Computed values

Calculations on the aqueous [TaO(H2SiO4)(OH)3(H2O)]²⁻ ion (distorted octahedral, singlet, ligand bound by 1 O, protonated at O ×2; ligand, in any protonation state: silicate) with ωB97M-V/SMD//B3LYP-D4 with no outer waters yield a Ta charge in Knizia's intrinsic atomic orbital scheme of 1.87 e, a net charge on the H2SiO4 ligand from IAO population analysis of -1.43 e, an IAO charge on the water ligand of -0.01 e, an IAO charge q(O) of the oxo group of -0.88 e, a mean IAO partial charge on the OH ligands of -0.52 e and an intrinsic atomic orbital (IAO) charge of the most positive hydrogen of 0.409 e.